{"compound": "H3PO4-induced splitting of InCl2(H2O)-NHIn(OH)2(H2O) (InN model cluster) at its In–N bond under aqueous conditions", "system": "3 additional explicit waters, etchant concentration 1 mol/L, via initial coordination of the entering group to the metal", "method": "r2SCAN-D4/SMD//B3LYP-D4", "remark": "this method missed its lab check; the metal has fewer neighbors than in many solids, so may react far more easily than its film; the metal may hold too few waters; ωB97M-V's barriers on metals are below measured ones; forms with a further bridge, which can be much lower, were left out", "Gibbs energy of activation at 25 °C taken as the largest increase from the reactants or any preceding minimum [kJ mol⁻¹]": 68.9, "decadic logarithm of the Eyring–Polanyi rate per bond in s⁻¹ at 25 °C with etchant at 1 mol dm⁻³": 0.7}